Simulation summary

the reaction AlH2(CH3)* → AlH2* + CH3* on Al-terminated Al3Ta(110) was studied in harmonic transition-state theory on RPBE//rev-vdW-DF2, where its decadic logarithm of the forward rate coefficient in s⁻¹ at 200 °C equals 3.2, its decadic logarithm of the forward rate coefficient in s⁻¹ at 300 °C equals 4.9, its decadic logarithm of the forward rate coefficient in s⁻¹ at 400 °C equals 6.1, its log10(k$_{rev}$/s⁻¹) at 300 °C, per site at unit coverages equals 10.6 and its log₁₀ of the surface reaction probability per collision from the gas phase at 300 °C equals 0.0.
Within harmonic transition-state theory on r²SCAN+rVV10//rev-vdW-DF2, the reaction CH3NC(CH2)NCH3* → CH3NC(CH2)NCH2* + H* on Ru(10-11) (remark: the same calculation in rev-vdW-DF2 missed its lab check on barriers) is found to have a decadic logarithm of the forward rate coefficient in s⁻¹ at 200 °C of 8.2, a decadic logarithm of the forward rate coefficient in s⁻¹ at 300 °C of 9.0, a decadic logarithm of the forward rate coefficient in s⁻¹ at 400 °C of 9.6 and a log10(k$_{rev}$/s⁻¹) at 300 °C, per site at unit coverages of 5.8.
Within harmonic transition-state theory on optB88-vdW//rev-vdW-DF2, the reaction Mo(CH2CHCH)Cp(CO)2* → MoCp(CO)2* + CH2CHCH* on Mo(110) (remark: the same calculation in rev-vdW-DF2 missed its lab check on barriers) is found to have a decadic logarithm of the forward rate coefficient in s⁻¹ at 200 °C of 8.9, a decadic logarithm of the forward rate coefficient in s⁻¹ at 300 °C of 9.7, a decadic logarithm of the forward rate coefficient in s⁻¹ at 400 °C of 10.3 and a log10(k$_{rev}$/s⁻¹) at 300 °C, per site at unit coverages of 4.1.
Within harmonic transition-state theory on r²SCAN+rVV10//rev-vdW-DF2, the reaction C2H4* → 2 CH2* on Si-terminated PtSi(011) (axes b < a < c) (remark: the same calculation in rev-vdW-DF2 missed its lab check on barriers) is found to have a decadic logarithm of the forward rate coefficient in s⁻¹ at 200 °C of -9.8, a decadic logarithm of the forward rate coefficient in s⁻¹ at 300 °C of -5.5, a decadic logarithm of the forward rate coefficient in s⁻¹ at 400 °C of -2.5, a log10(k$_{rev}$/s⁻¹) at 300 °C, per site at unit coverages of 5.6 and a log₁₀ of the surface reaction probability per collision from the gas phase at 300 °C of -4.4.